First-principles data

Q: What does harmonic transition-state theory on rev-vdW-DF2 give for the reaction Ir(acac)3* → Ir(CH3C(O)CC(CH3)O)(acac)2* + H* on Ir(111) precovered with 15.5 Si per nm² (1.61 nm² cell, acac: acetylacetonate) (remark: this method missed its lab check on clean surfaces' barriers; an adsorbed state may be short-lived)?
A: The log₁₀(k_−1/s⁻¹), reverse step, per site with θ = 1 for each reacting adsorbate, T = 300 °C is -6.6.

Q: What does CCSD(T)//ωB97X-D3(BJ) give for the gas-phase dissociative ionization e⁻ + RhCp(CO) → RhCp + CO⁺ + 2 e⁻ (remark: not checked against measurements; some of this molecule's thresholds have a large triples correction; a ground state's spin is unsure)?
A: The thermochemical onset at 0 K is 16.05 eV.